crystal; case; functional; remark; surface energy per unit area (mean of both faces, relative to the crystal and free HF and H2O at 0 K) [J/m²]; total energy referenced to the monoclinic (P21/c) bulk crystal and isolated HF and H2O at T = 0 K [meV per cation]; E(products) − E(reactants) per O replaced by 2 F when the clean slab reacts with HF and liberates H2O [eV]; vacuum-level difference ΔE_vac between the two sides (absolute value) [eV]
T-phase (P42/nmc) ZrO2 (001) film with 6 layers of metal ions and vacuum on both sides; Miller indices refer to a 3.6 × 3.6 × 5.2 Å cell, 2 O per 26 Å² cell on each surface replaced by 2 F each; r2SCAN on r2SCAN+rVV10 geometries; "not checked against measurements; it may have no barrier to the lower form; only metastable"; -1.00; -190.4; -1.927; 0.03